r2SCAN predicts that O₅SiV₂ (space group No. 70) (temperature: 600) has a share of the heat-carrying phonons' scattering that is by four-phonon collisions at 600 K by the Boltzmann equation in r2SCAN of 12.4 % and a free path beyond which half of the heat is carried at 600 K by the Boltzmann equation in r2SCAN of 6.0 nm.